Compound & Symmetry & Case & Functional & Remark & Result \\
\hline
Bi2SiO5 & Cmc21 & -1% uniaxial strain along [100] & optB88-vdW & - & calculated band gap 2.65 eV \\
LuNbSi & P4/nmm & - & PBEsol+SOC & - & density of states within about 0.2 eV of the Fermi energy 0.935 states/eV per atom \\
NiIn2 & Fm-3m & - & DFT (LDA) & - & mean atomic volume 18.4 A^3/atom \\
Cd5PbSe4Te2 & P3m1 & - & DFT-r2SCAN & - & heat of formation -0.62 eV atom⁻¹ \\
TaNb2Au6 & R-3m & under an applied pressure of 6 GPa & DFT-HSE06 & without LO-TO splitting & top zone-centre optical mode 197 cm-1 \\
lithium indate & I-42d & - & MACE-MPA-0 (machine-learned potential) & - & compression modulus 61 GPa \\
Sn4PbSe5 & I4/m & at 4 GPa & DFT-PBEsol & - & mean atomic volume 25.1 A^3/atom \\
MgGeN2 & R3m & - & PET-OMat-S (machine-learned potential) & - & second-order elastic constant C44 54.18 GPa; Poisson's ratio νH in the Hill approximation 0.268; longitudinal wave speed cL in a polycrystal 7.184 km/s; vt (polycrystal) 4.046 km/s; Debye characteristic temperature from elastic data 580.1 K \\